First-principles data

thermal atomic layer deposition of ruthenium on Ru(0001) from (ethylbenzene)(1,3-cyclohexadiene)ruthenium and then CH3CH2OH, doses: 10 Pa for 2 s then 100 Pa for 10 s, with 5 s purges, PhEt: ethylbenzene, chd: 1,3-cyclohexadiene / a mean-field microkinetic model on optB88-vdW//rev-vdW-DF2 (worse than guessing on published processes) (remark: this model missed its lab check; the model has no sink for the precursor's carbon, so any that stays limits growth; no growth of Ru, with solid C favoured; that may be false, as this functional puts deposition too far uphill) / net Ru gain per ALD cycle at a substrate temperature of 100 °C 0.00 atoms/nm² / net Ru gain per ALD cycle at a substrate temperature of 200 °C 0.00 atoms/nm² / net Ru gain per ALD cycle at a substrate temperature of 300 °C 0.00 atoms/nm² / net Ru gain per ALD cycle at a substrate temperature of 400 °C 0.00 atoms/nm²